Simulation summary

Q: What does DFT-HSE06 give for Al substituting for Ti in MoSi2-type Ti2Pd [I4/mmm] (1 in 18)?
A: The near-Fermi-level density of states (DOS, window half-width ≈ 0.4 eV) is 0.539 states/eV per atom.

Task: estimate the HSE12s result for an O-on-N substitution (ON) (site 3 of 4) in Hf3Ti3C2N4 [P4mm, tetragonal] (1 in every 16 substituted).
Answer: near-Fermi-level density of states (DOS, window half-width ≈ 0.4 eV) 0.213 states/eV per atom

Task: estimate the DFT-r2SCAN result for a neutral W vacancy in Ti2WNi [P4/mmm] (32-atom cell).
Answer: near-Fermi-level density of states (DOS, window half-width ≈ 0.4 eV) 0.931 states/eV per atom

Q: What does DFT-r2SCAN give for neutral antisite La on the Au sublattice (LaAu) in La2AuGe [P21/m, monoclinic] (periodic cell with 32 atoms)?
A: The near-Fermi-level density of states (DOS, window half-width ≈ 0.4 eV) is 0.839 states/eV per atom.

Task: estimate the DFT-HSE06 result for neutral O at an interstitial site (O_i) in Ni6ZnAl8 [R-3, rhombohedral] (periodic cell with 60 atoms) (remark: doubtful).
Answer: near-Fermi-level density of states (DOS, window half-width ≈ 0.4 eV) 0.256 states/eV per atom

Task: estimate the DFT-r2SCAN result for a neutral vacancy on the Au sublattice (VAu) (site 1 of 7) in Au14CuIn [Amm2, orthorhombic] (periodic cell with 32 atoms).
Answer: near-Fermi-level density of states (DOS, window half-width ≈ 0.4 eV) 0.281 states/eV per atom

Task: estimate the DFT-HSE06 result for a Mn-on-Cu substitution (MnCu) (next to 4 Ag and 8 Al) in AgCu3Al12 [Fmmm, orthorhombic] (1 in every 6 substituted).
Answer: near-Fermi-level density of states (DOS, window half-width ≈ 0.4 eV) 0.271 states/eV per atom, spin polarization around the Fermi energy -7.23 %, total spin magnetic moment of the cell 4.059 μB and maximum atom-resolved spin moment 4.133 μB

Q: What does OFR2 give for C substituting for O (6-fold site) in SrCu2O3 [Cmmm] (16.7% C)?
A: The near-Fermi-level density of states (DOS, window half-width ≈ 0.4 eV) is 0.487 states/eV per atom.

Task: estimate the DFT-PBEsol result for a neutral vacancy on the Ca sublattice (VCa) in CaMg2Rh [Cmcm, orthorhombic] (periodic cell with 32 atoms).
Answer: near-Fermi-level density of states (DOS, window half-width ≈ 0.4 eV) 0.472 states/eV per atom

Q: What does DFT-PBEsol give for a neutral vacancy on the Ni sublattice (VNi) (site 4 of 4) in Ni9In2Sb [P4/mmm, tetragonal] (periodic cell with 48 atoms)?
A: The near-Fermi-level density of states (DOS, window half-width ≈ 0.4 eV) is 1.077 states/eV per atom, the spin polarization around the Fermi energy is -7.85 %, the total spin magnetic moment of the cell is 2.092 μB and the maximum atom-resolved spin moment is 0.137 μB.

Q: What does HSE12s give for ScHfZr2 [P4/mmm, tetragonal]?
A: The near-Fermi-level density of states (DOS, window half-width ≈ 0.4 eV) is 1.144 states/eV per atom.

Q: What does DFT-r2SCAN give for a Fe-on-Mn substitution (FeMn) in Mn2Ni5Si [Pbam, orthorhombic] (1 in every 8 substituted)?
A: The near-Fermi-level density of states (DOS, window half-width ≈ 0.4 eV) is 0.456 states/eV per atom, the spin polarization around the Fermi energy is -17.03 %, the total spin magnetic moment of the cell is 40.75 μB and the maximum atom-resolved spin moment is 3.726 μB.

Q: What does DFT-HSE06 give for a neutral Cu vacancy in Pt2NiCuAl2 [R3m] (24-atom cell)?
A: The near-Fermi-level density of states (DOS, window half-width ≈ 0.4 eV) is 0.312 states/eV per atom.

Task: estimate the DFT (LDA) result for a Sn-on-Ga substitution (SnGa) in Mg2Cu3Ga [P63/mmc, hexagonal] (with 25% tin) (remark: doubtful).
Answer: near-Fermi-level density of states (DOS, window half-width ≈ 0.4 eV) 0.284 states/eV per atom

Task: estimate the DFT-HSE06 result for a neutral Ni vacancy (14-fold site) in IrCoNi2Al4 [I4mm] (32-atom cell).
Answer: near-Fermi-level density of states (DOS, window half-width ≈ 0.4 eV) 0.186 states/eV per atom, spin polarization around the Fermi energy 21.09 %, total spin magnetic moment of the cell 7.918 μB and maximum atom-resolved spin moment 1.516 μB

Task: estimate the HSE12 result for WPt2 [Immm, orthorhombic].
Answer: near-Fermi-level density of states (DOS, window half-width ≈ 0.4 eV) 0.373 states/eV per atom

Q: What does MS-PBEl give for TiMo3S2Se6 [P3m1, trigonal]?
A: The near-Fermi-level density of states (DOS, window half-width ≈ 0.4 eV) is 0.120 states/eV per atom.

Q: What does DFT-HSE06 give for Y5Ge3 [P63/mcm, hexagonal]?
A: The near-Fermi-level density of states (DOS, window half-width ≈ 0.4 eV) is 0.418 states/eV per atom.

Q: What does DFT-PBEsol give for Cu substituting for Zn (5-fold site) in Sr2ScPt4Zn3 [C222] (1 in 9) (remark: doubtful: it relaxed to a cell whose proportions differ from the given one's by over 8%)?
A: The near-Fermi-level density of states (DOS, window half-width ≈ 0.4 eV) is 0.436 states/eV per atom.

Q: What does DFT-PBEsol give for a neutral Ga self-interstitial (Ga_i) in La2Pd3Ga4Sn [P-4m2, tetragonal] (periodic cell with 30 atoms)?
A: The near-Fermi-level density of states (DOS, window half-width ≈ 0.4 eV) is 0.454 states/eV per atom.

Task: estimate the DFT-PBEsol result for a neutral vacancy on the Ir sublattice (VIr) (site 4 of 4) in Nb2CrIr9 [P4/mmm, tetragonal] (periodic cell with 48 atoms).
Answer: near-Fermi-level density of states (DOS, window half-width ≈ 0.4 eV) 0.664 states/eV per atom, spin polarization around the Fermi energy 23.69 %, total spin magnetic moment of the cell 4.342 μB and maximum atom-resolved spin moment 1.681 μB

Q: What does DFT-r2SCAN give for neutral antisite Cu on the Ir sublattice (CuIr) in IrCu7 [Fm-3m, cubic] (periodic cell with 32 atoms)?
A: The near-Fermi-level density of states (DOS, window half-width ≈ 0.4 eV) is 0.406 states/eV per atom.

Task: estimate the DFT-HSE06 result for ScCu6O8 [Fm-3m, cubic].
Answer: near-Fermi-level density of states (DOS, window half-width ≈ 0.4 eV) 0.322 states/eV per atom

Q: What does DFT-PBEsol give for BaAuIn2Ge [I4mm]?
A: The near-Fermi-level density of states (DOS, window half-width ≈ 0.4 eV) is 0.355 states/eV per atom.